Compound & Symmetry & Case & Method & Remark & Result \\
\hline
MgPt2Au & P4/mmm & - & r2SCAN & - & principal EFG component V_zz at the Au site -12.5 ×10²¹ V/m²; gold electric field gradient (EFG) asymmetry parameter 0.00; size of the Au NMR quadrupolar coupling C_Q 165 MHz; frequency of the uppermost Au NQR line 82.6 MHz \\
Mg2VNi9 & P4/mmm & - & r2SCAN+SOC & - & MAE density 0.082 MJ/m³; magnetic anisotropy energy (MAE) 0.017 meV per magnetic atom \\
Ca3MgAu2 & Immm & - & r2SCAN & - & size of the Au NMR quadrupolar coupling C_Q 122 MHz; frequency of the uppermost Au NQR line 69.5 MHz \\
polar LiOsO₃ & - & - & r2SCAN & - & size of the Os NMR quadrupolar coupling C_Q 33.0 MHz; frequency of the uppermost Os NQR line 16.5 MHz \\
Hf2FeRu & P4/mmm & - & r2SCAN+SOC & - & MAE density -1.39 MJ/m³; magnetic anisotropy energy (MAE) -0.56 meV per magnetic atom \\
YSbS₃ & P2₁/m & Sbᵢ & HSE06 & - & (3+/+) level relative to the valence band maximum 0.62 eV; (3+/+) level's depth below the conduction band minimum 0.76 eV \\
Nb₂Fe₃Al & P6₃/mmc & - & r2SCAN+SOC & - & MAE density 0.99 MJ/m³; magnetic anisotropy energy (MAE) 0.17 meV per magnetic atom \\
Ti₆Co₇Ga₁₆ & I4/mmm & - & r2SCAN & - & incompressibility 135 GPa \\
cubic VN(100) on cubic CrN(100) & - & - & r2SCAN+rVV10 & this method failed a lab check: work of separation & W_sep 4.01 J/m² \\
Ga5As3S3 & Pmm2 & - & r2SCAN & - & √⟨u²⟩ per Cartesian component for Ga at 0 K 0.044 Å; √⟨u²⟩ per Cartesian component for As at 0 K 0.040 Å; √⟨u²⟩ per Cartesian component for S at 0 K 0.054 Å \\
Cu₆NbVTe₈ & P4̄2m & Va_{Te}, 4n site at (0.25, 0.25, 0.37), growth conditions most favorable to the defect & r2SCAN+rVV10 with HSE06 band edges & further charges may be stable & formation energy in the 0 charge state with the Fermi level at the valence band maximum 2.87 eV \\
cubic C(110)/orthorhombic Si₂CN₄(100) & - & - & r2SCAN+rVV10 with HSE06 band edges & this method missed its lab check & conduction band step from Si₂CN₄ to C 1.00 eV \\